Calculated properties

NiSiSe (Pca21) | HSE06 | electron band mass: 0.62 mₑ